- Co3MgCa2NaSi3 in P4/nmm: r²SCAN+rVV10 bulk modulus B0 44 GPa